Simulation summary

orthorhombic La2Zn5Ge3 (space group #72) by r²SCAN -> reflectance (450 nm) 56 %, reflectance (550 nm) 55 %, reflectance (633 nm) 57 %, reflectance (650 nm) 57 %
tetragonal Pt4Sn (space group #87) by r²SCAN -> reflectance (450 nm) 51 %, reflectance (550 nm) 60 %, reflectance (633 nm) 62 %, reflectance (650 nm) 62 %
hexagonal CaRh3Sn2 (space group #191) by r²SCAN -> reflectance (450 nm) 44 %, reflectance (550 nm) 58 %, reflectance (633 nm) 67 %, reflectance (650 nm) 68 %
orthorhombic La3Ir2Pd2Si4 (space group #71) by r²SCAN -> reflectance (450 nm) 41 %, reflectance (550 nm) 38 %, reflectance (633 nm) 46 %, reflectance (650 nm) 47 %
monoclinic Ca2MgSi2 (space group #12) by r²SCAN -> reflectance (450 nm) 49 %, reflectance (550 nm) 45 %, reflectance (633 nm) 46 %, reflectance (650 nm) 45 %
tetragonal Y2NiIn8 (space group #123) by r²SCAN -> reflectance (450 nm) 65 %, reflectance (550 nm) 67 %, reflectance (633 nm) 65 %, reflectance (650 nm) 64 %
monoclinic Ag4Zn (space group #12) by r²SCAN -> reflectance (450 nm) 79 %, reflectance (550 nm) 91 %, reflectance (633 nm) 93 %, reflectance (650 nm) 93 %
monoclinic AgGeTeS (space group #8) by r2SCAN+rVV10 -> reflectance (450 nm) 34 %, reflectance (550 nm) 31 %, reflectance (633 nm) 35 %, reflectance (650 nm) 37 %
tetragonal VNi2Al3 (space group #123) by r²SCAN -> reflectance (450 nm) 50 %, reflectance (550 nm) 54 %, reflectance (633 nm) 57 %, reflectance (650 nm) 58 %
hexagonal Mg3Ir2PdIn3 (space group #189) by r²SCAN -> reflectance (450 nm) 48 %, reflectance (550 nm) 53 %, reflectance (633 nm) 63 %, reflectance (650 nm) 65 %
monoclinic Ti3C2O (space group #12) by r²SCAN -> reflectance (450 nm) 34 %, reflectance (550 nm) 27 %, reflectance (633 nm) 33 %, reflectance (650 nm) 37 %
cubic Na3Sn4Cl12 (space group #204) by r2SCAN+rVV10 -> reflectance (450 nm) 16 %, reflectance (550 nm) 12 %, reflectance (633 nm) 10 %, reflectance (650 nm) 10 %
La2Pd4ZnAl3 (space group P-4m2) by r²SCAN -> reflectance (450 nm) 48 %, reflectance (550 nm) 61 %, reflectance (633 nm) 64 %, reflectance (650 nm) 64 %
tetragonal CaIrSb2 (space group #129) by r²SCAN -> reflectance (450 nm) 43 %, reflectance (550 nm) 55 %, reflectance (633 nm) 52 %, reflectance (650 nm) 55 %
ferrite (Fe) by r²SCAN -> reflectance (450 nm) 48 %, reflectance (550 nm) 51 %, reflectance (633 nm) 52 %, reflectance (650 nm) 53 %
monoclinic SrLa2Rh2 (space group #12) by r²SCAN -> reflectance (450 nm) 47 %, reflectance (550 nm) 44 %, reflectance (633 nm) 47 %, reflectance (650 nm) 47 %
tetragonal CaY5Al4 (space group #123) by r²SCAN -> reflectance (450 nm) 57 %, reflectance (550 nm) 59 %, reflectance (633 nm) 59 %, reflectance (650 nm) 60 %
orthorhombic BaRh2Zn3 (space group #63) by r²SCAN -> reflectance (450 nm) 49 %, reflectance (550 nm) 58 %, reflectance (633 nm) 60 %, reflectance (650 nm) 60 %
Ag3Te2S (space group Cmcm) by r2SCAN+rVV10 -> reflectance (450 nm) 23 %, reflectance (550 nm) 28 %, reflectance (633 nm) 24 %, reflectance (650 nm) 24 %
trigonal Y2Pd3PtAl2 (space group #156) by r²SCAN -> reflectance (450 nm) 36 %, reflectance (550 nm) 48 %, reflectance (633 nm) 67 %, reflectance (650 nm) 68 %
Zr3Ag (space group Pm-3n) by r²SCAN -> reflectance (450 nm) 60 %, reflectance (550 nm) 68 %, reflectance (633 nm) 69 %, reflectance (650 nm) 70 %
trigonal YScAg2Sn2 (space group #156) by r²SCAN -> reflectance (450 nm) 49 %, reflectance (550 nm) 52 %, reflectance (633 nm) 57 %, reflectance (650 nm) 58 %
Zr4SnN2S (space group P-6m2) by r²SCAN -> reflectance (450 nm) 53 %, reflectance (550 nm) 55 %, reflectance (633 nm) 55 %, reflectance (650 nm) 56 %
orthorhombic Ta2Ru5As (space group #55) by r²SCAN -> reflectance (450 nm) 57 %, reflectance (550 nm) 54 %, reflectance (633 nm) 54 %, reflectance (650 nm) 54 %